Computed values

Calculations on the Ag2 Cu1 P1 S4(001) surface [I-4] (terminated by Ag (out of AgCu) over 2 S, from the bulk band edges) with r²SCAN yield an electron affinity χ of 3.5 eV.